Calculated properties

Al3PdIr2Zr3 (P-62m, hexagonal), (10-10) surface, 6.2 Å film by r²SCAN -> average DOS within approximately ±0.2 eV of the Fermi level 0.882 states/eV per atom
NaBS2 (R-3c, rhombohedral), Se_S (2-fold site), 1 in 24 by HSE06 -> lattice constant a 15.18 Å, length of lattice vector c 7.597 Å, doped-site bond distance d_avg, averaged over the 2 nearest neighbours 1.954 Å, relative change in volume per atom 0.737 %
AlCs2F5 (P4/mmm, tetragonal) by SevenNet-l3i5 (machine-learned potential) -> c44 12.99 GPa, VRH Poisson's ratio 0.257, aggregate compressional wave velocity V_P 3.352 km/s, shear sound speed (polycrystalline) 1.917 km/s, θ_D from elastic constants 227.1 K
rhombohedral KNbO3 (R3m) by r²SCAN -> G_H 45.70 GPa, E_VRH 122.2 GPa, VRH Poisson's ratio 0.338, aggregate compressional wave velocity V_P 6.369 km/s, shear sound speed (polycrystalline) 3.154 km/s, θ_D from elastic constants 448.1 K